| Compound | Symmetry | Theory | Remark | Pugh's ratio B/G | Longitudinal sound velocity vL [km/s] | Transverse elastic wave velocity vt [km/s] | Debye sound velocity vD [km/s] | Debye temperature (ΘD) [K] | Theoretical minimum κL [W/mK] |
|---|---|---|---|---|---|---|---|---|---|
| Pt₂PdSc₄ | No. 166 | DFT-r2SCAN | metallic, and in good metals electrons carry most of the heat | 2.60 | 4.64 | 2.34 | 2.62 | 290 | 0.72 |
| Ni₃CaBaGe₂ | No. 51 | DFT-r2SCAN | metallic, and in good metals electrons carry most of the heat | 1.83 | 4.34 | 2.44 | 2.72 | 298 | 0.70 |